First-principles data

r²SCAN predicts that hexagonal AlFePu (P6̄2m, #189) has a volume of 18.4 Å³ per atom.
HSE gives orthorhombic AlAsO₃ (Pnma, #62) (temperature: 300) a lattice thermal conductivity in its best direction at 300 K by the Boltzmann equation in HSE06 of 5.36 W/(m K), a mean lattice thermal conductivity with one isotope of each element at 300 K by the Boltzmann equation in HSE06 of 5.00 W/(m K), a share of the heat-carrying phonons' scattering that is by four-phonon collisions at 300 K by the Boltzmann equation in HSE06 of 6.0 %, a free path beyond which half of the heat is carried at 300 K by the Boltzmann equation in HSE06 of 24.1 nm, a lattice thermal conductivity along a at 300 K by the Boltzmann equation in HSE06 of 5.11 W/(m K) and a lattice thermal conductivity along b at 300 K by the Boltzmann equation in HSE06 of 5.36 W/(m K).
r²SCAN+U, Reuss's bound at 300 K predicts that triclinic V₂₅O₃₂ (P1, #1) has a Reuss bulk modulus at 300 K by r2SCAN+U of 171.2 GPa.
r²SCAN gives orthorhombic MoOF₃ (Cmcm, #63) a shear modulus of 49 GPa and a Young's modulus of 118 GPa.
GGA-PBEsol predicts that B2 RhAl (Pm-3m) has a resistivity at 300 K of 4.4 μΩ cm.
HSE predicts that tetragonal InAg₂BSe₄ (I4̄, #82) has a least vertical distance from the electrons' band to the next, near its edge, in HSE06, up to 5 eV of 1.55 eV.
r²SCAN+rVV10 predicts that monoclinic SnCdCu₂Te₃Se (Cm, #8) has a lattice thermal conductivity along a at 300 K by the Boltzmann equation in r2SCAN of 4.54 W/(m K), a lattice thermal conductivity along b at 300 K by the Boltzmann equation in r2SCAN of 4.42 W/(m K), a lattice thermal conductivity along c at 300 K by the Boltzmann equation in r2SCAN of 3.96 W/(m K), a free path beyond which half of the heat is carried at 300 K by the Boltzmann equation in r2SCAN of 100.9 nm, a mean lattice thermal conductivity with one isotope of each element at 300 K by the Boltzmann equation in r2SCAN of 4.26 W/(m K) and a share of the heat-carrying phonons' scattering that is by four-phonon collisions in r2SCAN with dispersion forces at 300 K of 15.9 %.
GW (G0W0@r²SCAN) predicts that Mg5Te4S (I-4m2) (start: r²SCAN) has a computed band gap of 3.96 eV.
r²SCAN+rVV10 predicts that orthorhombic InBa₂O (Cmcm, #63) has a width of the hyperbolic range of photon energy of 0.25 eV, a chroma C* of 7, a lightness L* of 75.5, a redness a* of -2, a yellowness b* of 7 and a least plasma energy over polarisations of 0.89 eV.
HSE gives Na2U2O7 (C2/m) a computed least direct gap of 3.70 eV and a computed band gap with spin-orbit coupling of 3.10 eV.
r²SCAN+rVV10 gives orthorhombic AgPdY (Cmcm, #63) a volume of 20.1 Å³ per atom.
r²SCAN gives Ti8Tl4CN3 (P-3m1) a formation energy of -0.98 eV per atom.
perturbation theory (r²SCAN) predicts that tetragonal Zn₅Se₄S (I4̄, #82) (temperature: 900, bands: hse06, carriers: holes, doping: 19) has an electronic permittivity, as AMSET was given it of 6.2.
r²SCAN+rVV10 predicts that tetragonal AlGa₂As₃ (I4̄m2, #119) has a lattice thermal conductivity along a at 300 K by the Boltzmann equation in r2SCAN of 39.72 W/(m K), a lattice thermal conductivity along b at 300 K by the Boltzmann equation in r2SCAN of 39.72 W/(m K), a lattice thermal conductivity along c at 300 K by the Boltzmann equation in r2SCAN of 27.89 W/(m K), a free path beyond which half of the heat is carried at 300 K by the Boltzmann equation in r2SCAN of 347.8 nm, a mean lattice thermal conductivity with one isotope of each element at 300 K by the Boltzmann equation in r2SCAN of 36.35 W/(m K) and a share of the heat-carrying phonons' scattering that is by four-phonon collisions in r2SCAN with dispersion forces at 300 K of 9.9 %.
GGA-PBEsol predicts that the (21-31) surface of Hf2NiGa3 (R-3m) (no spin) has a work function of 3.98 eV.
GGA-PBEsol predicts that hexagonal MoScSi (P6̄2m, #189) has a formation energy of -0.54 eV per atom.